At the r2SCAN level, Ag1 O2 Y1 (P63/mmc) (at 12 GPa) shows an average volume per atom of 15.1 Å³ per atom.
According to r2SCAN, LaLuO3 (Pnma) (-2% uniaxial strain along [100]) has a computed band-gap energy of 4.60 eV. Measurements on unstrained LaLuO3 (perovskite, Pnma) find an optical gap of 5.6 eV.
At the r2SCAN+SOC level, As1 Br3 Sr3 (Pm-3m) shows an average volume per atom of 34.9 Å³ per atom.
At the PBEsol level, Sn1 Ti5 (Cmmm) shows an E_form of -0.22 eV per atom.
At the r2SCAN+D3(BJ)-ATM level, As3 Ga2 In2 Sb1 (P3m1) (at 0.5 GPa) shows an average volume per atom of 26.6 Å³ per atom.
At the r2SCAN level, Co1 Cu1 Sn4 (P4/mmm) shows a theoretical density of 8.037 g cm⁻³, an average nearest-neighbour interatomic distance of 2.697 angstrom, an a-axis length of 4.436 angstrom, a cell length c of 6.272 angstrom and a ⟨d_NN⟩ (Cu site, 8-fold coordination) of 2.746 angstrom.
At the PET-OMAD-S (machine-learned potential) level, Nb3CN2 (P-62m) shows an average volume per atom of 10.9 Å³ per atom.
According to PBEsol, MoCu3 (P4/mmm) (on the lattice of TaCu3) has a resistivity ρ at 300 K of 16.5 micro-ohm cm.